Crystal & Space group & Theory & Remark & Formation enthalpy [eV/atom] \\
\hline
HfTa6Nb2 & P-3m1 & RPA@r²SCAN & - & 0.05 \\
Ta₂Sc₄O₁₁ & P1̄, No. 2 & SevenNet-l3i5 (machine-learned potential) & - & -3.25 \\
Bi₆Se₄S₂Te₃ & C2/m, No. 12 & r²SCAN+D3(BJ) & - & -0.35 \\
Pb₂CaTe₃ & P3̄m1, No. 164 & PET-OMAD-S (machine-learned potential) & - & -0.78 \\
AgCo₂Nb & Pm3̄m, No. 221 & LAK & - & 0.45 \\
NiCuAg₂Co₂ & C2/m, No. 12 & HSE & doubtful: it includes the strain energy of another functional's geometry & 0.13 \\
GeSb₂S₄ & R3m, No. 160 & revTPSS & doubtful: it includes the strain energy of another functional's geometry & -0.21 \\
CoNi2Al3 & P-3m1 & RPA@r²SCAN & - & -0.55 \\